We ran DD-RSH-CAM on interstitial Ag in rhombohedral LaAlO3 [R-3c] and found that its nearest-neighbor Ag-O distance (charge state +3) is 1.93 Å, its nearest-neighbor Ag-O distance (charge state +2) is 2.04 Å and its nearest-neighbor Ag-O distance (charge state +1) is 2.14 Å.